DFT results

orthorhombic Hf0.5Zr0.5O2(100) on amorphous SiO2, Zr atom (bonded to 7 O at 2.10 to 2.27 Å; 2.8 Å from the defect's centre; 4.1 Å into the orthorhombic Hf0.5Zr0.5O2 from the interface) at interstitial H (charge +1; 3.9 Å into the orthorhombic Hf0.5Zr0.5O2 from the interface) in a stack by PBEsol ΔSCF on HSE06 geometries (remark: atoms' shifts narrowly missed their lab check; one small model of the interface; the alloy is an ordered stand-in) -> Zr 3d core-level shift vs. the average line in pristine orthorhombic Hf0.5Zr0.5O2 0.28 eV, initial-state part of the Zr 3d shift relative to the mean line inside the orthorhombic Hf0.5Zr0.5O2 without the defect 0.29 eV, final-state binding-energy shift ΔE_final of Zr 3d w.r.t. the interior average of defect-free o-phase Hf0.5Zr0.5O2 -0.01 eV
baddeleyite-type hafnium(IV) oxide, substitutional Zr impurity at the Hf site adjacent to a N interstitial defect, charge -1, on the O site with 3 Hf at 2.04 to 2.14 Å, atom: Zr with 7 O at 2.05 to 2.34 Å and 1 N at 2.22 Å, part of the defect by PBEsol ΔSCF on r²SCAN geometries (remark: such values missed their lab check, which had only other elements) -> Zr 3d XPS chemical shift vs. Zr on the Hf site (q = 0) -0.56 eV